The (11-20) surface of Zn2SeTe (P3m1) (4.1 Å film) was studied in RPBE, where its E_vac − E_VBM equals 5.72 eV. Heusler Ru2TiSn(110) (d_slab = 4.4 Å) was studied in DFT (r2SCAN), where its mean nearest-neighbour distance equals 2.499 Å, its separation of the film's two opposite outermost atomic planes equals 2.808 Å and its smallest interatomic separation equals 2.418 Å. Ag2CuAl(010) (Cm, #8) (d_slab = 8.9 Å) was studied in DFT-PBEsol, where its density of states within about 0.2 eV of the Fermi energy equals 0.336 states/eV per atom. FeNiAl2 (Fm-3m, #225) was studied in WC, where its net magnetic moment μ equals 0.09 Bohr magnetons per atom. Within DFT (r2SCAN), TiIrSi2(110) (Pmc2_1, #26) (d_slab = 8.9 Å) is found to have a density of states within about 0.2 eV of the Fermi energy of 0.415 states/eV per atom. Within WC, the (100) surface of Pb3S2Se (Imm2) (8.6 Å film) is found to have a calculated electronic band gap of 1.17 eV. Within HSE06@PBE, the (001) surface of InCl (Cmcm) (9.0 Å film) is found to have an E_vac − E_VBM of 5.64 eV. A-type lutetium oxide(0001) (P-3m1, #164) (d_slab = 5.7 Å) was studied in rSCAN (remark: doubtful: it includes the strain energy of another functional's geometry), where its γ_surf equals 0.91 J m-2. Within r²SCAN+D3(BJ), the (010) surface of M'-YTaO4 (P2/c) (11.1 Å film) is found to have an E_vac − E_CBM of 3.18 eV. Within DFT-PBE, CuAl6(100) (C2/m, #12) (d_slab = 5.6 Å) is found to have a density of states within about 0.2 eV of the Fermi energy of 0.510 states/eV per atom. Sn3ZnO4 (Pmm2, #25) was studied in PBE+D3(BJ), where its formation enthalpy equals -1.26 eV atom⁻¹. A neutral Li vacancy in LiSr4Mg (I422) (24-atom cell) was studied in DFT-PBE, where its density of states within about 0.4 eV of the Fermi energy equals 1.020 states/eV per atom. Sn3Ge5 (Pm, #6) was studied in DFT (r2SCAN), where its density of states within about 0.4 eV of the Fermi energy equals 0.054 states/eV per atom. Within DFT-PBEsol, a neutral Li interstitial in ThHf2O6 (P-31m) (27-atom cell, from the pure elements) is found to have a formation energy E_f of 0.61 eV. An Al-on-Ni substitution (Al_{Ni}) (site 2 of 5) in Fe3CoNi8 (Pmmm, #47) (Al doping level: 12.5%) was studied in DFT-PBE (remark: doubtful), where its total spin moment ms of the cell equals 13.47 μ_B. Within DFT (r2SCAN), a Br-on-Te substitution (Br_{Te}) (next to 3 Pt) in PtPdTe4 (P-3m1, #164) (site fraction 1/16) is found to have a density of states within about 0.4 eV of the Fermi energy of 0.428 states/eV per atom. Within PBE+D3(BJ), neutral interstitial Se (Se_{i}) in NbSeTe (P3m1, #156) (calculated in a cell of 36 atoms) is found to have a maximum host-atom displacement Δr_max of 2.167 Å. A neutral Co-on-Si antisite in MnFeCoSi (F-43m) (32-atom cell) was studied in DFT (LDA) (remark: doubtful), where its density of states within about 0.4 eV of the Fermi energy equals 1.058 states/eV per atom and its total spin moment ms of the cell equals 31.18 μ_B. A Hf-on-Ta substitution (Hf_{Ta}) in TiNb2TaC4 (P2/m, #10) (site fraction 1/4) was studied in DFT-PBEsol, where its density of states within about 0.4 eV of the Fermi energy equals 0.326 states/eV per atom. A neutral S vacancy (next to 1 Mo and 2 Re) in WMo2ReS8 (Pmm2) (24-atom cell) was studied in r²SCAN+D3(BJ), where its mean outward displacement of first-shell atoms from the defect site equals -0.041 Å and its maximum host-atom displacement Δr_max equals 0.149 Å. A sheet of Sc2Sb2SeS3Te2 was studied in DFT (LDA) (remark: doubtful: it includes the strain energy of another functional's geometry), where its mixing energy relative to isostructural ScSbSe2Te and ScSbS2Te sheets equals -16.05 meV/atom. Within MACE-MPA-0 (machine-learned potential), CdZnSiO4 (Imma, #74) is found to have an atomic volume of 11.2 Å³/atom. Within DFT-PBEsol, GeSiN2O (Cc, #9) is found to have a Ge–neighbour distance averaged over the 4 closest atoms of 1.814 Å. Measurements on the (110) surface of InSb (F-43m) find an electron affinity of 4.59 eV (single crystal, (110) face, photoelectric threshold minus gap). zinc-blende indium antimonide(110) (F-43m, #216) (d_slab = 11.4 Å) was studied in DFT (r2SCAN), where its E_vac − E_CBM equals 3.92 eV.